Calculated properties

| formula | space group | functional | remark | result | lab value |
|---|---|---|---|---|---|
| pyrite-type zinc disulfide | - | HSE | - | calculated E_gap 2.51 eV | band gap = 2.7 eV |
| In5O6HCl4 | P21/m | G0W0 with spin-orbit coupling | - | calculated E_gap 4.28 eV | - |
| TiHfN2I2 | P2/c | rev-vdW-DF2 | - | formation energy per atom -1.37 eV atom⁻¹ | - |
| Sr3CuP2 (strontium copper phosphide) | P3m1 | r2SCAN+rVV10 | - | crystallographic density Dx 3.52 g/cm^3; energy relative to the most stable decomposition products 155 meV/atom; atomisation energy per atom 3.75 eV atom⁻¹; density of states at the Fermi level 0.22 per eV per atom | - |
| intermetallic Ca2HfRh4Al | I4/mmm | r²SCAN | - | net magnetization 0.00 μ_B/atom | - |
| Ac2FrSbTe2 | P63/mmc | HSE | - | calculated minimum vertical gap between the valence and conduction bands 1.72 eV; calculated band gap including spin-orbit coupling 1.01 eV | - |
| Zn7CrTa16O48 (zinc chromium tantalum oxide) | Cmmm | r2SCANh | the magnetic order is undecided | net magnetization 0.06 μ_B/atom | - |
| Ir12Zn7Al4Si (iridium zinc aluminum silicide) | P-3m1 | r²SCAN | - | shear modulus G 118 GPa; E 305 GPa | - |